Relaxed structures from a DFT study of the aqueous equilibrium [Cu(H2O)6]²⁺ + C10H8N2 ⇌ [Cu(C10H8N2)(H2O)4]²⁺ + 2 H2O; ligand, in any protonation state: 2,2′-bipyridine

They can include metastable forms and fragments. Learned potentials proposed many of the starting structures.

A dissolved species (10 C, 1 Cu, 16 H, 2 N and 4 O atoms, charge +2, doublet), relaxed in B3LYP-D4 in a continuum of water:
33
pbc="F F F"
Cu -0.68 0.911 0.785
N -0.115 0.687 -1.125
C -0.373 1.549 -2.115
C 0.052 1.311 -3.422
C 0.761 0.139 -3.689
C 1.027 -0.754 -2.651
C 0.573 -0.451 -1.366
C 0.795 -1.312 -0.185
C 1.484 -2.526 -0.22
C 1.635 -3.253 0.961
C 1.096 -2.752 2.147
C 0.421 -1.533 2.11
N 0.278 -0.842 0.974
H -0.933 2.445 -1.847
H -0.174 2.035 -4.205
H 1.109 -0.081 -4.701
H 1.579 -1.674 -2.841
H 1.898 -2.899 -1.156
H 2.171 -4.204 0.952
H 1.193 -3.289 3.092
H -0.015 -1.096 3.009
O 1.185 2.293 1.325
O -2.823 -0.101 0.435
O -1.659 2.686 0.449
O -1.154 1.03 2.78
H -3.014 -0.119 -0.516
H -2.542 2.709 0.856
H 1.785 2.355 0.564
H -1.938 0.501 3.005
H -1.177 3.438 0.833
H 1.725 1.897 2.026
H -1.376 1.938 3.044
H -2.794 -1.036 0.692

A dissolved species (10 C, 1 Cu, 14 H, 2 N and 3 O atoms, charge +2, doublet), relaxed in B3LYP-D4 in a continuum of water:
30
pbc="F F F"
Cu -0.188 1.083 -1.015
N 1.049 0.627 0.486
C 2.193 1.261 0.771
C 2.998 0.87 1.839
C 2.593 -0.211 2.621
C 1.403 -0.873 2.312
C 0.645 -0.43 1.227
C -0.617 -1.057 0.787
C -1.198 -2.166 1.405
C -2.384 -2.686 0.883
C -2.958 -2.09 -0.239
C -2.327 -0.984 -0.805
N -1.193 -0.487 -0.297
H 2.466 2.098 0.128
H 3.923 1.411 2.045
H 3.198 -0.545 3.466
H 1.073 -1.723 2.907
H -0.732 -2.619 2.279
H -2.851 -3.554 1.353
H -3.881 -2.47 -0.68
H -2.733 -0.481 -1.683
O -1.692 1.593 -2.298
O 0.914 0.185 -2.764
O 0.733 2.873 -1.361
H -1.41 2.155 -3.039
H 1.829 -0.047 -2.538
H 0.467 3.31 -2.188
H 0.514 -0.648 -3.061
H -2.428 2.069 -1.877
H 0.595 3.536 -0.663

A dissolved species (10 C, 1 Cu, 12 H, 2 N and 2 O atoms, charge +2, doublet), relaxed in B3LYP-D4 in a continuum of water:
27
pbc="F F F"
Cu 0.161 1.514 -0.718
N -0.452 0.74 1
C -0.942 1.431 2.038
C -1.375 0.793 3.198
C -1.291 -0.598 3.268
C -0.785 -1.311 2.179
C -0.371 -0.611 1.046
C 0.17 -1.245 -0.171
C 0.369 -2.617 -0.321
C 0.898 -3.097 -1.52
C 1.22 -2.199 -2.537
C 0.997 -0.84 -2.324
N 0.482 -0.387 -1.173
H -0.99 2.516 1.932
H -1.768 1.386 4.025
H -1.62 -1.13 4.163
H -0.718 -2.397 2.212
H 0.117 -3.303 0.487
H 1.06 -4.169 -1.654
H 1.64 -2.533 -3.486
H 1.235 -0.097 -3.085
O 0.19 3.396 -0.022
O 0.413 2.164 -2.597
H 0.809 3.553 0.713
H -0.21 1.797 -3.248
H 0.423 3.124 -2.751
H 0.34 4.119 -0.655

A dissolved species (10 C, 1 Cu, 16 H, 2 N and 4 O atoms, charge +2, doublet), relaxed in B3LYP-D4 in a continuum of water:
33
pbc="F F F"
Cu -0.351 -0.971 0.898
N 0.657 -0.791 -0.827
C 1.249 -1.792 -1.487
C 1.927 -1.578 -2.687
C 1.983 -0.282 -3.2
C 1.363 0.758 -2.505
C 0.7 0.472 -1.31
C 0.006 1.483 -0.485
C -0.063 2.841 -0.804
C -0.748 3.703 0.053
C -1.346 3.191 1.205
C -1.239 1.825 1.462
N -0.581 1.005 0.635
H 1.176 -2.783 -1.039
H 2.398 -2.417 -3.199
H 2.506 -0.076 -4.136
H 1.396 1.776 -2.889
H 0.411 3.221 -1.707
H -0.812 4.767 -0.18
H -1.89 3.831 1.901
H -1.688 1.369 2.345
O -2.377 -1.619 -0.176
O -1.455 -1.018 2.63
O 0.013 -2.988 1.068
O 1.541 -0.714 2.32
H -2.3 -1.487 -1.134
H -3.115 -1.047 0.089
H -0.885 -1.101 3.414
H -2.056 -1.78 2.666
H 0.19 -3.257 1.986
H -0.761 -3.509 0.794
H 1.856 0.204 2.299
H 2.294 -1.236 2.002

A dissolved species (10 C, 1 Cu, 14 H, 2 N and 3 O atoms, charge +2, doublet), relaxed in B3LYP-D4 in a continuum of water:
30
pbc="F F F"
Cu -0.189 1.073 -1.025
N 1.044 0.618 0.473
C 2.196 1.243 0.745
C 3.01 0.845 1.804
C 2.603 -0.232 2.592
C 1.404 -0.883 2.297
C 0.639 -0.436 1.219
C -0.632 -1.054 0.789
C -1.223 -2.15 1.42
C -2.42 -2.657 0.914
C -2.997 -2.061 -0.208
C -2.354 -0.969 -0.79
N -1.207 -0.486 -0.296
H 2.469 2.078 0.099
H 3.942 1.376 1.999
H 3.214 -0.57 3.431
H 1.072 -1.73 2.896
H -0.755 -2.603 2.293
H -2.897 -3.514 1.394
H -3.93 -2.428 -0.636
H -2.758 -0.468 -1.669
O -1.635 1.519 -2.391
O 1.015 0.216 -2.727
O 0.65 2.918 -1.309
H -1.307 2.003 -3.169
H 1.921 -0.002 -2.456
H 0.265 3.412 -2.051
H 0.648 -0.621 -3.056
H -2.369 2.052 -2.042
H 0.582 3.511 -0.541

A dissolved species with 12 outer waters (10 C, 1 Cu, 40 H, 2 N and 16 O atoms, charge +2, doublet), relaxed in B3LYP-D4 in a continuum of water:
69
pbc="F F F"
Cu 0.603 -0.008 -0.288
N 1.339 0.015 -2.162
C 1.66 -1.066 -2.878
C 2.104 -0.968 -4.196
C 2.215 0.299 -4.77
C 1.879 1.424 -4.015
C 1.438 1.25 -2.702
C 1.047 2.36 -1.807
C 1.123 3.71 -2.159
C 0.758 4.675 -1.22
C 0.331 4.272 0.046
C 0.269 2.907 0.323
N 0.61 1.987 -0.584
H 1.557 -2.029 -2.377
H 2.356 -1.872 -4.752
H 2.56 0.415 -5.799
H 1.958 2.421 -4.446
H 1.469 4.005 -3.148
H 0.814 5.735 -1.477
H 0.045 4.994 0.811
H -0.063 2.538 1.293
O -1.627 -0.276 -1.339
O -0.354 0.124 1.498
O 0.873 -1.993 -0.053
O 2.871 0.326 0.668
H -1.657 0.231 -2.185
H -2.162 0.255 -0.708
H 0.312 0.171 2.228
H -0.923 -0.679 1.674
H 1.075 -2.236 0.893
H 0.043 -2.472 -0.291
H 3.24 1.156 0.333
H 3.462 -0.395 0.32
O -2.799 1.323 0.628
H -3.463 0.749 1.078
H -1.966 1.161 1.11
O -5.125 0.275 4.481
H -4.999 1.227 4.624
H -4.576 -0.147 5.161
O -1.918 1.416 -3.49
H -2.186 2.118 -2.845
H -1.11 1.75 -3.907
O 4.343 -1.717 -0.294
H 4.174 -2.491 0.302
H 5.302 -1.579 -0.264
O -0.763 -3.489 3.693
H -0.997 -4.421 3.566
H -1.344 -2.986 3.07
O 1.526 -2.617 2.483
H 1.67 -1.731 2.884
H 0.751 -3.008 2.958
O 3.765 -3.768 1.418
H 2.942 -3.436 1.853
H 3.497 -4.576 0.956
O -2.037 -1.929 1.865
H -2.921 -1.494 1.93
H -2.019 -2.375 0.987
O -4.391 -0.492 1.963
H -4.677 -0.218 2.871
H -5.177 -0.868 1.539
O -2.767 3.116 -1.505
H -2.796 2.528 -0.717
H -2.119 3.801 -1.281
O -1.621 -2.844 -0.695
H -1.764 -1.959 -1.121
H -1.981 -3.517 -1.29
O 1.812 0.058 3.107
H 2.371 0.264 2.315
H 2.136 0.603 3.839
